DFT results

Q: What does r2SCAN give for CrCoRuAl (space group F-43m, cubic)?
A: The bulk over shear modulus is 1.58, the longitudinal sound speed is 6.81 km/s, the transverse sound speed is 3.99 km/s, the mean sound speed is 4.42 km/s, the Debye temperature is 568 K and the minimum lattice thermal conductivity is 1.5 W/(m K).